Simulation summary

SiMe2(NMe2)2 adsorbed on hydroxylated anatase TiO2(001), with 4.7 terminal OH per nm², coverage 0.78 per nm², reacted: SiC6H19N2 (with H from the surface, unbound) / HSE06-D3//r2SCAN+rVV10 (remark: not checked against measurements; the real surface's reconstruction is left out; other products may be lower) / adsorption energy of the reacted state relative to the gas-phase molecule (negative if exothermic) -1.48 eV
H2O2 adsorbed on Si(100)-(2×1), with one OH and one H on each dimer, and every OH on the same side of the row, coverage 0.85 per nm², reacted: split into 2 × OH (on Si), 1 O-O bond opened / ωB97M-V//r2SCAN+rVV10 (remark: not checked against measurements; other products may be lower) / adsorption energy of the reacted state relative to the gas-phase molecule (negative if exothermic) -6.46 eV